Calculated properties

LDA+SOC gives vanadium(II) selenide (#194) ((0001) biaxial strain, ε∥ = -2.4%, ε⊥ = 0) (remark: not the ground state) a net magnetic moment μ of 1.07 μ_B/atom.